DFT results

Cu1 Li2 Sn1 (space group F-43m, cubic); r²SCAN; reflectivity (450 nm) 24 %; reflectivity (550 nm) 20 %; reflectivity (633 nm) 83 %; reflectivity (650 nm) 85 %
Al1 Mn1 Pt1 Ti1 (space group F-43m, cubic); r2SCAN shifted to the HSE06 gap; long-wavelength refractive index 4.47; high-frequency dielectric constant ε∞ 20.0; RI at 589 nm 5.76; threshold energy for direct absorption of 1 per micrometer 1.73 eV; calculated absorption threshold measured from the band-gap energy 0.62 eV; threshold energy for direct absorption of 10 per micrometer 2.03 eV
Mg3 Pt2 Rh1 (space group P4/mmm, tetragonal); r²SCAN; abs. cross section per particle volume (small sphere in water, 400–700 nm) 22 μm²/μm³; abs. cross section per particle volume (small sphere in water, 700–1350 nm) 3.4 μm²/μm³
Au2 Cu1 P1 S4 (space group P1, triclinic); r²SCAN; elastic tensor component C24 10.5 GPa; elastic tensor component C25 -1.3 GPa; elastic tensor component C26 4.3 GPa; elastic tensor component C34 4.8 GPa; elastic tensor component C35 0.4 GPa; elastic tensor component C36 6.5 GPa
Ba1 Cu1 O5 Ru1 (space group C2/c, monoclinic); r2SCAN+U; Cu–O nearest-neighbor distance 1.87 Å; Ru–O nearest-neighbor distance 1.90 Å; Ba–O nearest-neighbor distance 2.63 Å
Ag1 Cl6 Ru1 (space group R-3, rhombohedral); r²SCAN; heat of formation -0.66 eV/atom
Zr2Pd9In (space group P4/mmm); r²SCAN; heat of formation -0.76 eV/atom
Ag1 N1 Sr2 (space group R-3m, rhombohedral); r2SCAN+rVV10; heat of formation -0.50 eV/atom